Relaxed structures from a DFT study of these cases:
- B on Si's site with added H near the interface of Si3N4 on Si(001)
- B on Si's site near the interface of Si3N4 on Si(001)

They can include metastable forms and reference structures, such as a clean host or a free molecule. Learned potentials proposed many of the starting structures, and made any amorphous part.

A periodic cell (BH18N72Si162, charge -1), relaxed in HSE06:
253
Lattice="11.5491 0 0 0 11.5491 0 0.5542 0.4135 28.1478" pbc="T T T"
N 6.869 3.533 0.039
Si 6.581 8.941 0.026
N 11.417 5.019 0.106
N 6.567 10.628 0.125
H 0.08 5.996 0.264
N 4.048 3.966 0.458
N 4.164 0.222 0.56
Si 9.722 0.446 0.811
Si 9.75 8.465 0.941
Si 9.936 4.536 0.984
Si 2.493 3.483 1.14
Si 5.644 3.804 1.217
Si 2.556 11.528 1.227
Si 2.828 7.721 1.351
Si 5.646 11.404 1.407
Si 5.228 7.827 1.553
Si 9.967 2.35 2.235
Si 2.124 5.66 2.358
Si 9.778 6.374 2.376
Si 5.889 5.799 2.526
Si 9.645 10.181 2.483
Si 5.984 1.908 2.578
Si 2.17 9.642 2.58
Si 2.267 1.808 2.693
Si 5.717 9.67 2.934
Si 8.028 2.137 3.739
Si 0.179 6.027 3.724
Si 0.202 2.122 3.804
Si 7.881 6.028 3.788
Si 0.103 9.858 3.785
Si 3.961 5.754 3.897
Si 7.83 9.823 3.958
Si 4.135 1.906 4.057
Si 3.839 9.717 4.229
Si 7.92 4.049 5.139
Si 0.167 4.073 5.14
Si 0.156 0.196 5.218
Si 7.885 0.241 5.244
Si 0.156 7.898 5.167
Si 4.021 3.9 5.302
Si 3.935 7.679 5.329
Si 7.843 7.862 5.26
Si 3.99 0.101 5.506
Si 9.796 0.143 6.632
Si 2.049 3.992 6.592
Si 5.986 3.99 6.559
Si 9.812 4.007 6.557
Si 2.011 7.812 6.638
Si 5.912 7.804 6.616
Si 9.793 7.822 6.586
Si 2.002 0.166 6.716
Si 5.994 0.15 6.702
Si 2.022 2.112 8.024
Si 5.935 2.117 7.993
Si 9.78 2.096 7.978
Si 2.035 5.893 7.988
Si 5.923 5.877 7.96
Si 9.786 5.902 7.971
Si 2.054 9.729 8.007
Si 5.942 9.718 7.997
Si 9.779 9.73 7.991
Si 3.986 2.096 9.348
Si 3.985 5.914 9.324
Si 7.83 5.865 9.312
Si 7.839 2.092 9.354
Si 11.676 2.095 9.401
Si 11.693 5.89 9.373
Si 3.998 9.725 9.352
Si 7.844 9.687 9.374
Si 11.7 9.7 9.384
Si 7.76 11.679 10.649
Si 3.978 4.023 10.722
Si 7.771 7.724 10.722
Si 4.002 11.672 10.663
Si 11.708 11.66 10.686
Si 7.837 4.006 10.757
Si 11.703 4.018 10.785
Si 4 7.795 10.752
Si 11.708 7.775 10.788
Si 9.713 11.663 11.916
Si 9.7 7.683 12.036
Si 2.106 11.662 12.044
Si 5.878 4.007 12.108
Si 9.774 4.024 12.123
Si 5.863 11.581 12.089
Si 2.099 4.034 12.154
Si 2.108 7.787 12.184
Si 5.882 7.811 12.182
Si 9.469 9.696 13.143
Si 9.806 2.003 13.295
Si 2.159 2.041 13.395
Si 5.851 2.022 13.361
Si 1.954 9.773 13.458
Si 5.864 5.868 13.596
Si 9.785 5.892 13.609
Si 5.611 9.713 13.564
Si 2.152 5.893 13.667
Si 11.337 9.724 14.397
Si 7.848 1.981 14.548
Si 11.745 1.956 14.627
Si 7.699 9.702 14.643
Si 4.018 2.088 14.864
Si 7.807 5.815 14.947
Si 11.752 5.936 15.018
Si 4.05 5.875 15.199
Si 3.349 9.844 15.372
Si 11.382 11.537 15.844
Si 7.775 11.675 15.924
Si 7.907 3.708 16.089
Si 11.759 3.758 16.11
Si 7.789 7.863 16.13
Si 11.641 8.142 16.097
Si 3.856 0.359 16.424
Si 4.054 3.771 16.56
Si 4.02 7.894 16.596
Si 1.431 10.102 16.735
Si 9.617 0.626 17.279
Si 9.841 3.118 17.293
Si 9.698 8.311 17.341
H 9.533 9.809 17.256
Si 5.997 11.707 17.43
Si 6.056 8.509 17.546
Si 6.227 3.196 17.664
Si 1.909 3.366 17.718
B 2.36 0.603 17.899
N 3.349 7.471 18.205
N 6.15 10.141 18.211
H 0.61 7.569 18.331
N 1.887 10.849 18.281
N 6.34 1.55 18.492
N 1.787 1.767 18.54
N 9.87 4.006 18.87
N 1.402 4.583 18.899
N 6.003 7.42 18.911
H 6.902 10.151 18.907
N 6.726 4.317 18.953
Si 1.873 7.629 19.065
H 6.853 6.997 19.25
N 4.151 5.134 19.422
Si 4.486 6.843 19.405
Si 10 11.135 19.393
N 11.204 9.851 19.569
Si 8.299 4.071 19.668
Si 11.409 4.318 19.729
Si 9.872 8.71 19.655
Si 1.296 10.319 19.795
Si 0.837 1.441 20.047
N 10.733 0.918 20.122
N 8.809 10.09 20.138
Si 6.478 1.719 20.233
H 10.1 1.706 20.203
Si 5.46 4.319 20.197
Si 2.546 5.059 20.15
N 2.179 8.971 20.165
N 1.882 6.599 20.438
N 7.893 2.637 20.629
N 0.534 2.989 20.634
N 5.171 2.742 20.724
H 3.98 10.243 20.945
N 1.59 11.637 20.903
N 9.292 7.775 21.008
H 6.175 8.761 21.005
N 8.458 5.066 21.084
N 4.27 7.223 21.169
N 11.037 5.145 21.251
Si 2.692 7.864 21.339
N 6.059 0.615 21.535
Si 8.38 9.25 21.606
N 5.821 5.122 21.69
H 6.577 5.792 21.669
Si 9.647 6.18 21.687
N 6.657 9.281 21.735
N 3.045 4.542 21.759
N 4.032 10.5 21.931
Si 11.292 3.546 22.018
Si 8.357 3.614 21.993
Si 4.95 1.843 22.172
Si 4.318 5.772 22.186
Si 5.747 10.633 22.301
Si 2.699 11.588 22.253
N 3.231 1.681 22.351
N 9.843 2.822 22.383
H 11.545 8.831 22.474
Si 2.54 3.216 22.774
H 11.051 11.615 22.807
N 2.378 8.205 22.931
N 11.299 7.989 22.978
N 0.868 3.11 23.19
N 8.993 9.564 23.239
N 9.326 6.427 23.429
N 8.037 3.824 23.703
N 5.482 2.059 23.835
Si 1.141 7.492 23.815
Si 9.835 8.1 23.817
N 2.138 10.933 23.805
N 10.918 11.552 23.814
N 8.268 0.977 23.879
Si 9.161 2.442 23.899
N 4.246 6.017 23.901
N 6.103 10.853 24.013
N 1.409 5.862 24.053
H 4.439 7.951 24.204
Si 2.691 9.32 24.2
Si 9.258 11.103 24.188
N 3.128 3.596 24.326
Si 6.63 0.91 24.461
Si 8.424 5.333 24.483
H 0.639 5.368 24.495
N 4.308 8.869 24.621
Si 2.86 5.262 24.728
Si 0.491 2.808 24.811
Si 0.827 11.594 24.77
N 7.074 6.304 24.892
Si 5.511 5.676 25.007
N 10.338 2.554 25.057
Si 4.482 2.829 25.055
N 1.428 8.504 25.204
Si 5.569 9.79 25.263
N 1.321 1.539 25.524
N 10.134 8.425 25.531
N 5.244 4.177 25.779
N 11.985 4.151 25.871
N 8.833 10.85 25.861
N 9.137 4.89 26.022
N 11.925 10.749 26.133
N 6.601 1.021 26.203
Si 10.357 3.753 26.244
Si 11.705 9.07 26.204
N 3.947 1.757 26.303
N 7.008 8.846 26.276
Si 8.85 9.236 26.344
Si 6.798 7.084 26.444
N 2.833 5.377 26.475
N 4.768 10.59 26.506
N 5.214 6.549 26.558
Si 2.329 1.745 26.934
Si 5.052 0.646 26.988
H 4.035 10.06 26.954
Si 8.019 11.939 27.045
Si 1.443 4.605 27.149
Si 4.458 5.093 27.062
H 10.338 3.252 27.622
Si 8.595 5.078 27.686
N 7.808 6.583 27.696
Si 12.016 11.086 27.814
N 9.05 1.326 27.915
N 2.083 3.21 27.923
N 8.867 8.996 28.048
N 11.629 9.255 27.984
N 2.048 11.908 27.984
H 7.763 2.98 28.136
H 8.408 7.31 28.072
H 3.004 8.309 28.067

A periodic cell (BH19N72Si162, charge -2), relaxed in r2SCAN:
254
Lattice="11.5491 0 0 0 11.5491 0 0.5542 0.4135 28.1478" pbc="T T T"
N 6.867 3.526 0.023
Si 6.576 8.943 0.038
N 11.407 5.016 0.072
N 6.573 10.632 0.122
H 0.116 5.979 0.254
N 4.044 3.924 0.46
N 4.169 0.222 0.569
Si 9.722 0.451 0.803
Si 9.932 4.546 0.968
Si 9.725 8.462 0.977
Si 2.482 3.457 1.135
Si 5.647 3.795 1.211
Si 2.558 11.519 1.232
Si 2.823 7.724 1.324
Si 5.657 11.41 1.409
Si 5.219 7.83 1.54
Si 9.972 2.365 2.219
Si 2.13 5.663 2.341
Si 9.774 6.378 2.371
Si 5.889 5.805 2.508
Si 9.633 10.199 2.488
Si 5.997 1.915 2.576
Si 2.169 9.637 2.573
Si 2.267 1.807 2.698
Si 5.72 9.674 2.928
Si 8.038 2.164 3.728
Si 0.188 6.053 3.702
Si 0.204 2.15 3.79
Si 7.877 6.048 3.774
Si 0.104 9.881 3.77
Si 3.968 5.773 3.889
Si 4.144 1.936 4.05
Si 7.826 9.847 3.959
Si 3.843 9.733 4.219
Si 0.183 4.11 5.119
Si 7.929 4.079 5.126
Si 0.168 7.922 5.148
Si 0.167 0.225 5.195
Si 7.892 0.273 5.229
Si 7.853 7.885 5.249
Si 4.045 3.929 5.306
Si 3.949 7.701 5.326
Si 3.999 0.127 5.486
Si 9.826 4.062 6.53
Si 9.811 0.185 6.599
Si 2.062 4.034 6.576
Si 6.016 4.033 6.57
Si 2.021 7.847 6.625
Si 5.93 7.839 6.611
Si 9.809 7.859 6.564
Si 2.012 0.207 6.691
Si 6.002 0.195 6.679
Si 9.81 2.149 7.926
Si 9.808 9.779 7.948
Si 5.969 2.145 7.988
Si 2.037 2.154 7.998
Si 2.052 5.934 7.979
Si 5.966 5.93 7.974
Si 9.806 5.951 7.956
Si 2.064 9.776 7.981
Si 5.961 9.771 7.969
Si 7.903 2.146 9.322
Si 4.004 2.155 9.313
Si 7.879 5.946 9.34
Si 4.009 5.958 9.308
Si 4.014 9.785 9.315
Si 7.879 9.766 9.32
Si 11.684 2.154 9.364
Si 11.706 5.938 9.359
Si 11.713 9.761 9.359
Si 4.01 0.188 10.62
Si 7.886 0.187 10.62
Si 11.718 0.183 10.651
Si 7.873 4.043 10.738
Si 3.997 4.068 10.705
Si 4.009 7.859 10.71
Si 7.853 7.862 10.715
Si 11.713 4.061 10.763
Si 11.72 7.838 10.754
Si 5.946 0.229 11.947
Si 2.102 0.211 11.996
Si 9.796 11.688 11.989
Si 2.107 4.083 12.12
Si 5.911 4.069 12.073
Si 9.792 4.054 12.11
Si 2.111 7.844 12.133
Si 9.763 7.828 12.076
Si 5.923 7.872 12.099
Si 9.846 2.051 13.329
Si 5.936 9.896 13.331
Si 2.161 2.111 13.397
Si 5.853 2.108 13.367
Si 9.791 9.773 13.373
Si 2.072 9.857 13.368
Si 5.886 5.95 13.518
Si 9.762 5.962 13.521
Si 2.128 5.945 13.611
Si 7.858 2.007 14.544
Si 11.775 1.968 14.689
Si 7.854 9.768 14.698
Si 11.699 9.793 14.746
Si 4.011 10.1 14.665
Si 4.009 2.139 14.891
Si 7.805 5.864 14.895
Si 11.686 5.949 14.92
Si 4.054 5.972 15.079
Si 11.675 3.86 16.035
Si 4.098 8.232 15.985
Si 7.843 11.734 15.982
Si 7.883 3.753 16.064
Si 7.764 7.877 16.147
Si 11.839 7.941 16.235
Si 11.804 11.665 16.162
Si 3.767 0.276 16.333
Si 4.067 3.933 16.48
Si 1.918 4.703 17.246
H 9.619 9.787 17.17
Si 9.741 0.666 17.306
Si 9.813 3.145 17.256
Si 9.746 8.292 17.301
Si 2.335 8.666 17.426
Si 5.934 11.707 17.372
Si 5.891 8.539 17.467
Si 6.173 3.229 17.608
B 1.848 11.558 17.585
H 1.248 1.981 18.014
N 6.056 10.138 18.186
N 2.062 10.205 18.272
N 6.26 1.562 18.444
N 1.431 1.14 18.558
N 2.762 7.449 18.621
N 9.802 4.017 18.84
H 6.358 6.639 18.759
N 5.662 7.381 18.754
N 6.647 4.338 18.939
N 1.312 4.723 18.95
H 6.833 10.113 18.858
H 11.566 7.224 19
Si 4.187 6.853 19.431
N 4.014 5.12 19.468
N 11.117 9.889 19.5
Si 9.907 11.154 19.464
Si 8.232 4.067 19.643
Si 1.351 7.317 19.623
Si 9.83 8.699 19.607
Si 11.344 4.255 19.686
Si 1.246 10.128 19.816
Si 0.699 1.235 20.122
N 8.714 10.035 20.111
Si 6.42 1.684 20.189
Si 5.372 4.295 20.178
Si 2.462 4.921 20.291
N 10.586 0.78 20.463
N 7.83 2.618 20.601
N 0.505 2.892 20.553
N 1.632 8.732 20.617
H 9.976 1.565 20.661
N 5.114 2.699 20.704
N 1.773 6.349 20.924
H 4.002 10.235 20.896
N 1.554 11.466 20.926
N 9.321 7.745 20.998
H 6.137 8.652 21.048
N 8.405 5.046 21.07
N 10.972 5.048 21.232
N 4.193 7.184 21.216
N 6.009 0.549 21.495
H 6.528 5.785 21.586
Si 2.619 7.748 21.573
Si 8.357 9.19 21.592
N 5.801 5.085 21.666
Si 9.62 6.13 21.662
N 3.109 4.355 21.818
N 6.631 9.19 21.761
N 4.008 10.375 21.91
Si 11.275 3.47 21.971
Si 8.307 3.588 21.969
Si 4.902 1.778 22.144
Si 4.306 5.695 22.206
Si 5.722 10.561 22.286
Si 2.663 11.441 22.266
N 3.195 1.547 22.379
N 9.802 2.794 22.363
H 11.625 8.71 22.426
Si 2.528 3.082 22.821
H 11.05 11.535 22.795
N 11.343 7.982 23.074
N 0.835 3.015 23.167
N 2.455 8.081 23.166
N 8.977 9.524 23.232
N 9.318 6.4 23.41
N 8.004 3.797 23.693
N 8.245 0.934 23.848
N 5.461 2.023 23.81
Si 9.841 8.075 23.819
N 10.915 11.501 23.808
Si 9.125 2.409 23.874
N 4.238 5.925 23.917
Si 1.134 7.431 23.949
N 2.139 10.826 23.867
N 6.075 10.815 24.003
N 1.378 5.785 24.087
Si 9.249 11.066 24.166
H 4.468 7.92 24.25
Si 6.609 0.876 24.434
N 3.084 3.508 24.373
Si 2.699 9.238 24.369
H 0.604 5.264 24.485
Si 8.412 5.312 24.461
Si 2.841 5.187 24.733
N 4.333 8.802 24.735
Si 12.002 2.734 24.8
Si 0.812 11.522 24.782
N 7.062 6.283 24.881
N 10.296 2.5 25.046
Si 5.514 5.619 25.012
Si 4.477 2.779 25.055
Si 5.59 9.765 25.289
N 1.428 8.413 25.367
N 1.297 1.479 25.526
N 10.114 8.381 25.557
N 5.252 4.118 25.787
N 8.824 10.827 25.85
N 11.965 4.071 25.874
N 9.128 4.864 26.002
N 6.597 1.004 26.184
Si 10.327 3.706 26.228
N 11.888 10.705 26.158
N 3.936 1.717 26.306
N 7.004 8.827 26.282
Si 11.675 9.024 26.274
Si 8.838 9.215 26.349
Si 6.788 7.061 26.436
N 2.829 5.325 26.478
N 4.781 10.572 26.529
N 5.216 6.497 26.569
Si 2.315 1.708 26.926
Si 5.055 0.631 26.995
H 4.075 10.026 27.003
Si 8.02 11.929 27.024
Si 1.427 4.563 27.138
Si 4.455 5.046 27.062
H 10.293 3.243 27.614
Si 8.599 5.068 27.668
N 7.814 6.572 27.681
Si 12.008 11.068 27.832
N 9.052 1.32 27.895
N 2.065 3.172 27.925
H 2.997 8.321 28.041
N 11.616 9.239 28.042
N 2.049 11.877 27.988
H 7.756 2.97 28.115
H 8.408 7.302 28.064
N 8.858 8.995 28.063

A periodic cell (BH19N72Si162, charge -2), relaxed in r2SCAN:
254
Lattice="11.5491 0 0 0 11.5491 0 0.5542 0.4135 28.1478" pbc="T T T"
N 6.856 3.541 0.014
Si 6.563 8.956 0.045
N 11.391 5.038 0.089
N 6.549 10.644 0.113
H 0.126 5.985 0.312
N 4.036 3.936 0.459
N 4.153 0.223 0.566
Si 9.711 0.462 0.799
Si 9.915 4.568 0.984
Si 9.722 8.475 0.963
Si 2.478 3.463 1.149
Si 5.64 3.8 1.212
Si 2.543 11.518 1.234
Si 2.821 7.721 1.323
Si 5.641 11.415 1.411
Si 5.213 7.827 1.539
Si 9.968 2.372 2.218
Si 2.131 5.663 2.349
Si 9.772 6.397 2.379
Si 5.89 5.803 2.51
Si 9.64 10.206 2.48
Si 5.992 1.915 2.572
Si 2.164 9.63 2.571
Si 2.266 1.8 2.699
Si 5.721 9.67 2.923
Si 8.037 2.15 3.72
Si 0.188 6.042 3.705
Si 0.202 2.133 3.786
Si 7.878 6.037 3.774
Si 0.105 9.865 3.769
Si 3.971 5.761 3.891
Si 7.832 9.831 3.946
Si 4.145 1.918 4.049
Si 3.844 9.714 4.216
Si 0.194 4.089 5.113
Si 7.938 4.061 5.121
Si 0.172 0.205 5.196
Si 7.901 0.252 5.222
Si 0.177 7.906 5.155
Si 7.86 7.871 5.248
Si 4.053 3.911 5.305
Si 3.954 7.684 5.331
Si 4.011 0.103 5.487
Si 9.842 4.027 6.517
Si 9.816 0.152 6.599
Si 2.072 4.002 6.574
Si 6.027 4.008 6.565
Si 2.027 7.815 6.632
Si 5.94 7.814 6.611
Si 9.817 7.83 6.563
Si 2.022 0.171 6.69
Si 6.019 0.161 6.681
Si 9.826 2.119 7.916
Si 9.823 5.91 7.937
Si 9.812 9.745 7.95
Si 2.057 2.119 7.992
Si 5.987 2.119 7.979
Si 2.068 5.896 7.976
Si 5.982 5.901 7.966
Si 2.076 9.74 7.985
Si 5.982 9.734 7.978
Si 4.026 2.111 9.306
Si 7.923 2.112 9.314
Si 4.027 5.913 9.3
Si 7.906 5.896 9.322
Si 11.718 5.893 9.346
Si 4.031 9.741 9.316
Si 7.896 9.711 9.345
Si 11.701 2.11 9.355
Si 11.72 9.717 9.358
Si 4.032 11.695 10.616
Si 7.909 11.702 10.614
Si 11.73 11.689 10.645
Si 4.021 4.022 10.697
Si 7.896 4.005 10.737
Si 4.032 7.808 10.706
Si 7.893 7.777 10.733
Si 11.735 7.785 10.746
Si 11.728 4.016 10.752
Si 5.971 0.175 11.934
Si 9.811 11.642 11.984
Si 2.119 11.709 11.976
Si 2.126 4.032 12.101
Si 5.933 4.005 12.068
Si 9.817 4.004 12.115
Si 2.126 7.798 12.112
Si 5.951 7.77 12.088
Si 9.806 7.758 12.108
Si 9.844 2 13.332
Si 2.099 9.803 13.344
Si 6.033 9.801 13.255
Si 2.156 2.063 13.372
Si 5.866 2.051 13.363
Si 9.823 9.733 13.368
Si 5.904 5.856 13.545
Si 2.148 5.897 13.585
Si 9.803 5.881 13.573
Si 4.105 9.941 14.535
Si 7.861 1.966 14.555
Si 11.778 1.958 14.673
Si 7.892 9.716 14.691
Si 11.746 9.776 14.743
Si 3.992 2.071 14.862
Si 7.823 5.81 14.927
Si 11.752 5.899 14.952
Si 4.05 5.865 15.084
Si 4.178 8.133 15.931
Si 7.867 11.682 15.973
Si 7.862 3.703 16.089
Si 11.706 3.802 16.092
Si 11.846 11.667 16.139
Si 7.799 7.84 16.155
Si 11.855 7.927 16.214
Si 3.889 11.657 16.157
Si 3.982 3.787 16.555
B 2.085 11.102 16.991
H 9.648 9.779 17.13
Si 9.762 0.667 17.279
Si 9.804 3.14 17.293
Si 9.771 8.29 17.305
Si 2.387 8.56 17.314
Si 5.976 11.652 17.382
Si 5.926 8.481 17.459
Si 6.141 3.193 17.634
Si 1.799 3.505 17.738
N 2.125 10.142 18.115
H 2.278 1.256 18.207
N 6.057 10.084 18.194
N 6.244 1.521 18.458
N 2.789 7.38 18.535
N 1.687 1.967 18.636
N 5.681 7.326 18.743
H 6.37 6.578 18.754
N 9.784 4.024 18.879
N 6.617 4.322 18.942
H 11.584 7.269 18.944
H 6.819 10.059 18.882
N 1.272 4.691 18.956
Si 4.191 6.816 19.401
N 11.165 9.931 19.442
Si 9.973 11.203 19.409
N 3.985 5.091 19.465
Si 1.38 7.365 19.536
Si 9.854 8.751 19.604
Si 8.202 4.08 19.66
Si 1.302 10.187 19.673
Si 11.299 4.325 19.766
Si 0.811 1.467 20.07
N 8.788 10.122 20.13
Si 6.402 1.687 20.206
Si 5.342 4.292 20.188
N 10.712 0.918 20.256
Si 2.424 4.946 20.295
H 10.075 1.691 20.415
N 1.724 8.803 20.49
N 7.806 2.634 20.617
N 5.087 2.7 20.701
N 0.488 3.02 20.681
N 1.658 11.584 20.708
N 1.74 6.404 20.86
H 4.015 10.249 20.863
N 9.294 7.797 20.98
H 6.146 8.684 21.022
N 8.364 5.075 21.076
N 4.177 7.186 21.183
N 10.922 5.135 21.285
N 5.992 0.576 21.514
Si 2.613 7.79 21.511
H 6.499 5.781 21.595
Si 8.363 9.251 21.582
N 5.764 5.089 21.673
Si 9.56 6.189 21.671
N 6.635 9.243 21.721
N 3.062 4.405 21.83
N 3.993 10.406 21.873
Si 8.275 3.616 21.986
Si 11.228 3.558 22.06
Si 4.876 1.805 22.156
Si 4.275 5.719 22.21
Si 2.651 11.491 22.182
Si 5.706 10.586 22.283
N 3.158 1.593 22.369
N 9.77 2.822 22.38
H 11.587 8.784 22.46
Si 2.489 3.127 22.838
H 11.009 11.617 22.788
N 11.307 8.002 23.043
N 2.415 8.114 23.101
N 0.803 3.072 23.223
N 8.965 9.568 23.225
N 9.267 6.451 23.411
N 7.973 3.834 23.707
N 5.432 2.045 23.815
Si 9.814 8.111 23.818
N 2.087 10.862 23.773
N 10.886 11.556 23.799
N 8.217 0.967 23.852
Si 9.092 2.444 23.897
N 4.208 5.966 23.918
Si 1.11 7.457 23.911
N 6.055 10.835 23.997
N 1.349 5.814 24.099
H 4.429 7.941 24.229
Si 9.225 11.104 24.17
Si 2.668 9.278 24.303
Si 6.583 0.896 24.438
N 3.073 3.544 24.378
H 0.585 5.313 24.543
Si 8.379 5.352 24.472
Si 2.816 5.22 24.746
N 4.301 8.841 24.682
Si 11.972 2.76 24.842
Si 0.797 11.56 24.756
N 7.028 6.318 24.883
Si 5.483 5.655 25.018
N 10.264 2.532 25.069
Si 4.458 2.809 25.066
N 1.409 8.457 25.312
Si 5.56 9.781 25.28
N 1.289 1.502 25.526
N 10.097 8.413 25.543
N 5.232 4.152 25.788
N 8.806 10.851 25.846
N 11.937 4.098 25.907
N 9.108 4.912 26.003
N 11.888 10.731 26.129
N 6.574 1.02 26.183
Si 10.293 3.744 26.246
Si 11.665 9.052 26.247
N 3.922 1.74 26.309
N 6.982 8.851 26.271
Si 8.819 9.238 26.346
Si 6.76 7.09 26.442
N 2.807 5.349 26.488
N 4.743 10.591 26.508
N 5.184 6.531 26.572
Si 2.303 1.726 26.935
Si 7.999 0.398 27.028
Si 5.034 0.642 26.997
H 4.042 10.044 26.99
Si 4.436 5.072 27.072
Si 1.411 4.584 27.163
H 10.23 3.266 27.624
Si 8.58 5.098 27.679
N 7.786 6.597 27.682
Si 11.994 11.088 27.813
N 9.035 1.332 27.895
N 2.055 3.188 27.932
H 2.988 8.318 28.041
N 11.603 9.259 28.011
N 2.037 11.888 27.983
H 7.753 2.988 28.108
H 8.378 7.325 28.07
N 8.845 9.012 28.054
